Simulation summary

compound	symmetry	theory	interband imaginary permittivity ε″ at 3 eV	interband imaginary permittivity ε″ at 5 eV
orthorhombic palladium diselenide	Pnnm, #58	DFT (r2SCAN)	8.8	5.8